the reaction W(OH)Cl4* → WOCl4* + H* on Si-terminated tetragonal WSi2(112) by r²SCAN+rVV10//rev-vdW-DF2 (remark: the same calculation in rev-vdW-DF2 missed its lab check; the surface itself rearranges; only an estimate, as no saddle converged) -> activation energy from the adsorbed reactant 0.99 eV
benzene adsorbed on β-Si3N4(0001) with 6.0 F and 6.0 NH per nm², adsorbed as the whole molecule, 0.67 per square nanometre by ωB97M-V//r²SCAN+rVV10 (remark: not checked against measurements) -> binding energy to the surface (negative if bound) -0.45 eV
bond scission of adsorbed CF4 that gives CF3* and F* on molybdenum (110) by optB88-vdW//rev-vdW-DF2 (remark: the same calculation in rev-vdW-DF2 missed its lab check) -> activation energy from the adsorbed reactant 1.00 eV, Ea,app (from the gas-phase reactant) 0.80 eV
hydroxylated m-HfO2(-111) slab with 2.3 singly coordinated and 2.3 bridge-bonded OH groups per nm² of surface, Hf atom (in C6H18HfN3; bonded to 3 N, and to 2 O of the surface) of the adsorbed product of the step O-H* + HfCp(NMe2)3 → O-Hf(NMe2)3* + CpH, surface coverage 0.76 nm⁻² by HSE06 ΔSCF on r²SCAN+rVV10 geometries (remark: not checked against measurements; the product may have lower forms; less sure for a transition metal in a compound) -> Hf 4f7/2 core-level shift relative to Hf bonded to 3 N and 5 C in gas-phase HfCp(NMe2)3 0.21 eV
3C-carborundum, Gd_C, charge state +3, Gd relaxed off-center by HSE06 (remark: from a small supercell, whose images affect the defect strongly) -> d(Gd–Si) for the 2 closest Si neighboring Gd or its starting site 2.41 Å, longitudinal force constant between Gd and each of the 2 nearest Si atoms neighboring it or its starting site 15.8 eV/Å², d(Gd–C) for the 4 closest C neighboring Gd or its starting site 2.52 Å, longitudinal force constant between Gd and each of the 4 nearest C atoms neighboring it or its starting site 3.4 eV/Å², d(Gd–Si) for the 3rd–4th closest Si atoms among the neighbours of Gd and of its original site 2.78 Å, radial force constant for the 3rd to 4th shortest Gd–Si contacts (counting Si atoms neighbouring Gd or its unrelaxed site) 7.0 eV/Å²
(001) surface of θ (C2/m) Al2O3, with water at a chemical potential of -1.5 eV from a free molecule's energy at 0 K, lowest termination found by r²SCAN+rVV10 (remark: not checked against measurements) -> water coverage 5.9 H2O per nm²
amorphous indium gallium oxide with an atomic In:Ga ratio of 1:5, O atom (neighbours Ga at 1.82 Å (which has 3 O), In at 2.11 Å (5 O), Ga at 2.21 Å (5 O); 2.68 Å from the defect) at an O vacancy (charge +1; the missing O was bonded to 4 Ga; nearest metals Ga at 1.9 Å, Ga at 2.1 Å, Ga at 2.4 Å, Ga at 2.4 Å and Ga at 3.2 Å) by LAK on r²SCAN geometries (remark: a learned potential made the glass; this form is never the stable one in HSE06) -> s contribution to the local spin moment in the PAW sphere 0.007 electrons, p component of the local spin magnetization in the PAW sphere 0.073 electrons
gaseous PI, name: phosphorus monoiodide by ωB97M-V//ωB97X-D3(BJ) -> P 3p weight in the hole orbital created by vertical ionization 71 %, I 5p weight in the hole orbital created by vertical ionization 28 %, r_rms (ionized orbital, vertical ionization) 1.8 Å
SiOCH, modeled as methylated amorphous SiO2 with 2.8 Si-CH3 and 1.4 OH per nm², inhibitor layer of dichlorodimethylsilane (bound by SiMe2Cl2 + H* → SiC2H6Cl* + HCl), surface cell area 1.45 nm² by HSE06-D3(BJ)//r²SCAN+rVV10 (remark: r2SCAN+rVV10 missed its lab check on layers' densities and losses; another form might fill its gaps; one patch of a glass that a learned potential made; the slab may have a lower form; this layer may not form) -> stepwise reaction energy per added molecule for a coverage increase from 0 to 0.7 molecules/nm² -0.50 eV, stepwise reaction energy per added molecule for a coverage increase from 0.7 to 1.4 molecules/nm² 0.73 eV
gaseous InBr2I⁻, doublet, anion of: dibromoiodoindium by ωB97X-D3(BJ) -> zero-point energy 0.048 eV
a parallel bilayer of H-MoTe2 in AbA BcB stacking, under a vertical pressure of 8 GPa, sites lettered from the bottom, anions in capitals by rev-vdW-DF2 (remark: not checked against measurements) -> electrostatic potential jump from the vacuum below to the vacuum above -128.6 mV, rigid-layer shear mode frequency 31.8 cm⁻¹, interlayer breathing frequency ωLB in the rigid-layer model 51.6 cm⁻¹, splitting between the two highest valence bands at K 172 meV, ⟨φ⟩_top − ⟨φ⟩_bottom (layer averages of the electrostatic potential at the atoms) -121.6 mV
gas-phase dissociative ionization e⁻ + TeH(NHMe) → Te(NHMe)⁺ + H + 2 e⁻ by B2GP-PLYP-D3(BJ)//ωB97X-D3(BJ) (remark: not checked against measurements; a ground state's spin is unsure) -> 0 K thermochemical threshold energy 10.16 eV
extrinsic stacking fault on (1 1 1) with displacement vector 1/6[1 1 -2] on each of two planes in fcc Ir by r²SCAN + Landauer transport (remark: this method missed its lab check) -> area-specific resistance 0.107 fΩ m², mean reflection coefficient for electrons 16.9 %, specific Landauer conductance (per unit area) 1.577 ×10¹⁵ S/m²
InGaZnO4 with an amorphous structure, O atom (bonded to 3 In and 1 Zn; 3.08 Å from the defect) at interstitial H (charge +1; as a hydroxyl; nearest metals Ga at 2.3 Å, Zn at 2.6 Å, In at 2.8 Å, In at 2.9 Å and In at 3.0 Å) by r2SCAN (remark: such values missed their lab check; a learned potential made the glass; includes a lasting rearrangement of the glass) -> ¹⁷O quadrupole coupling constant (C_Q) -1.61 MHz, ηQ 0.61
Pd5SnP in P4/mmm, tetragonal, r2SCAN-optimized geometry by r²SCAN + spin-orbit coupling + Boltzmann transport with a constant mean free path (remark: not checked against measurements) -> orbital magnetoresistance with the field perpendicular to the current (three-axis average, field × mean free path = 100 T nm) 0.83 %, orbital magnetoresistance with the field perpendicular to the current (three-axis average, field × mean free path = 1000 T nm) 34 %, ordinary (orbital) longitudinal magnetoresistance averaged over three axes at a field–mean-free-path product of 100 T nm 0.54 %, ordinary (orbital) longitudinal magnetoresistance averaged over three axes at a field–mean-free-path product of 1000 T nm 17 %
wurtzite AlN in P63mc, Ba on Al's site, charge -1 by PBEsol (remark: from a small supercell, whose images affect the defect strongly) -> radial distance R of the 3 nearest N atoms from Ba 2.36 Å, stretching force constant between barium and each of its 3 nearest nitrogen atoms 8.7 eV/Å², separation between barium and its 4th closest neighboring nitrogen atom 2.47 Å, Ba–N stretching force constant for the 4th nearest N atom 6.3 eV/Å²
a rearranged form of bare β-Ga2O3(010), after replacing 2.9 O per nm² by 2 F each, 1.37 nm² cell by r²SCAN+rVV10 (remark: a rebuilt layer, which a real surface needn't reach) -> mean net atomic charge (Bader) of added F with 2 Ga neighbors -0.76 e, mean bonded F-Ga interatomic distance, added F attached to 2 Ga 1.924 Å
bare W(110) surface, reaction Mo(CO)6 → Mo(CO)6* (between the inhibitors) at a full inhibitor layer of isopropanol (bound by iPrOH → C3H7O* + ½ H2; 4.0 per nm²), less one molecule per cell,, surface cell area 1.48 nm² by rev-vdW-DF2//r²SCAN+rVV10 (remark: not checked against measurements; the inhibitors move aside, over an unknown barrier) -> final-state energy with products adsorbed, relative to reactants at infinite separation -3.80 eV
dissociation of adsorbed SiF4 into SiF3* and F* on Si-terminated Mo3Si(110) by harmonic transition-state theory on RPBE//rev-vdW-DF2 -> log₁₀(k_−1/s⁻¹), reverse step, per site with θ = 1 for each reacting adsorbate, T = 300 °C 0.5, base-10 logarithm of the reactive sticking coefficient at 300 °C -13.4
bare Ru(0001) surface, reaction RuCp2 → C10H9Ru* + H* (by C-H scission; RuCp2 = bis(cyclopentadienyl)ruthenium) at a full inhibitor layer of 3-hexyne (bound by hexyne → C6H9* + ½ H2; 3.2 per nm²), less one molecule per cell,, surface cell area 1.57 nm² by r²SCAN+rVV10 (remark: an unconfirmed saddle) -> reacting C-H distance at the transition state 1.59 Å, reacting H-Ru distance at the transition state 1.71 Å, reacting C-Ru distance at the transition state 3.12 Å
Si2N2O-on-silicon system with (001) substrate orientation, Si atom (bonded to 2 O at 1.62 Å and 2 N at 1.73 to 1.78 Å; 4.2 Å into the amorphous Si2N2O from the interface) in a stack by HSE06 (remark: one small model of the interface) -> Si IAO charge (ground state) 1.64 e
amorphous indium gallium oxide with an atomic In:Ga ratio of 1:2, O atom (bonded to 1 In and 2 Ga at 1.85 to 2.17 Å), quenched structure 2, no defects by LAK on r²SCAN geometries (remark: such values missed their lab check; a learned potential made the glass) -> ¹⁷O quadrupole coupling constant (C_Q) 4.81 MHz
gaseous ReOF, name: fluorooxorhenium by ωB97M-V//ωB97X-D3(BJ) (remark: not checked against measurements) -> vertical ionization energy 9.34 eV, ionization energy (adiabatic) 9.28 eV, vertical electron affinity (VEA) 1.94 eV, adiabatic electron affinity 2.23 eV, negative-ion vertical detachment energy 2.36 eV
first intermediate of Hf–O bond scission in Hf(OH)3-OHf(OH)3 (HfO2 cluster model) by H2SO4 in water, 3 further explicit waters, etchant at 1 mol/L, its parts already together, a path on which the metal first binds the new group; at this point: with the bond whole and a new group other than water on the metal by ωB97M-V/SMD//B3LYP-D4 -> WBI of the Hf–O bond to the leaving group 0.48, net atomic charge of the hafnium centre from intrinsic atomic orbitals 1.74 e, intrinsic atomic orbital (IAO) charge of the departing oxygen -0.81 e